compound  symmetry  method  remark  formation energy [eV/atom]
SnCs4S4  P-43m  PET-OMAD-S (machine-learned potential)  -  -1.0
ZrSeTe  R3m  rSCAN  doubtful: it includes the strain energy of another functional's geometry  -1.2